DFT results

C28H24CoN18 (P-1) by r2SCAN+rVV10 => magnetic moment 0.0 μB/atom
CsO6U2 (P-1) by r2SCAN+U => magnetic moment 0.0 μB/atom
Ac2PuTe3 (Immm) by r2SCAN+rVV10 => magnetic moment 0.0 μB/atom
F6TlVZn (Imma) by r2SCAN+U => magnetic moment 0.0 μB/atom
NbNiSi2 (P4/nmm) by r²SCAN => magnetic moment 0.0 μB/atom
FePdRhZn (F-43m) by r²SCAN => magnetic moment 1.0 μB/atom
Cs2FeO4 (Pnma) by r2SCAN+U => magnetic moment 0.3 μB/atom
Te8TiV3 (R-3m) by r2SCAN+rVV10 => magnetic moment 0.3 μB/atom
Mn2Pt9Sb (P4/mmm) by r²SCAN => magnetic moment 0.0 μB/atom
K3Sr2IrO6 (C2/m) by r²SCAN => magnetic moment 0.0 μB/atom
AgS3TlU (Cmcm) by r2SCAN+rVV10 => magnetic moment 0.3 μB/atom
InOY3 (I4/mmm) by r²SCAN => magnetic moment 0.1 μB/atom
Rb2KMnH6 (Fm-3m) by r²SCAN => magnetic moment 0.2 μB/atom
Fe2Ni (C2/m) by r²SCAN => magnetic moment 2.1 μB/atom
MnRhZn6 (Fm-3m) by r²SCAN => magnetic moment 0.0 μB/atom
Li3O4Tc (Pmmn) by r²SCAN => magnetic moment 0.0 μB/atom
B10CaO19Pu2 (C2) by r2SCAN+U => magnetic moment 0.3 μB/atom
CuIn3Sc6 (P21/m) by r²SCAN => magnetic moment 0.0 μB/atom
CaFe2O4 (I41/amd) by r2SCAN+U => magnetic moment 0.0 μB/atom
Al3Mn2Si (Fd-3m) by r²SCAN => magnetic moment 0.0 μB/atom
CuMnS2 (R3m) by r²SCAN => magnetic moment 0.0 μB/atom
Gd2Ge2In (P4/mbm) by r²SCAN => magnetic moment 0.0 μB/atom
Al5CoV (P4/mmm) by r²SCAN => magnetic moment 0.0 μB/atom
Ni14SiTa (P4/mmm) by r²SCAN => magnetic moment 0.4 μB/atom
Ba3In2Mg2 (Pbcm) by r²SCAN => magnetic moment 0.0 μB/atom
Rb3PbNp2O9 (P-3m1) by r2SCAN+U => magnetic moment 0.0 μB/atom
Cr2IO4P (P21/c) by r2SCAN+U => magnetic moment 0.0 μB/atom
Ag4Hf3 (I4/mmm) by r²SCAN => magnetic moment 0.0 μB/atom
AgFNiO4S (P-1) by r2SCAN+U => magnetic moment 0.0 μB/atom
Cu3O16P4Sr3 (C2/c) by r2SCAN+U => magnetic moment 0.0 μB/atom
Co2Fe7Y3 (R-3m) by r²SCAN => magnetic moment 1.5 μB/atom
La2NiCoO6 (P21/c) by r2SCAN+U => magnetic moment 0.3 μB/atom